HSE06 ΔSCF on r²SCAN geometries predicts that a Ga atom (with a share of the trapped electrons; neighbours O at 1.87, 1.97 and 1.99 Å; nearest metal Ga at 2.67 Å; 1.71 Å from the defect) at an O vacancy (charge 0; the missing O was bonded to 3 Ga; nearest metals Ga at 1.6 Å, Ga at 1.7 Å, Ga at 2.3 Å, Ga at 2.9 Å and Ga at 3.1 Å) in amorphous indium gallium oxide with an atomic In:Ga ratio of 1:2 (remark: not checked against measurements; a learned potential made the glass) has a core-level Ga 2p binding-energy shift (relative to its element's mean in the defect-free film) of -0.29 eV.